Calculated properties

formula, space group, system, method, remark, static dielectric constant
KRbSn2O3, "R-3m, rhombohedral", -0.8% biaxial strain in the (0001) plane, DFT (LDA), doubtful, 12.4